Simulation summary

| Compound | Space group | Case | Method | Remark | Result |
|---|---|---|---|---|---|
| titanium platinum silicide Ti3PtSi4 | Pm | neutral Si vacancy (site 3 of 4), 32-atom cell, chemical potentials of the pure elements | DFT-PBEsol | - | formation energy E_f 1.05 eV |
| Pd-Ag compound Pd3Ag4 | Immm | - | PET-MAD-S 1.6 (machine-learned potential) | without LO-TO splitting | highest Γ-point phonon frequency 186 cm⁻¹ |
| In-Sn-Bi compound InSnBi | P3m1 | (11-20)-oriented surface, 5.1 Å thin film | DFT-HSE06 | - | computed band gap Eg 0.00 eV |
| PtPd3Te8 | C2/m | neutral Pt-on-Pd antisite (site 1 of 2), 36-atom cell | DFT-r2SCAN | - | average outward displacement of the defect's nearest neighbors -0.021 Å; largest atomic shift in the host crystal 0.029 Å |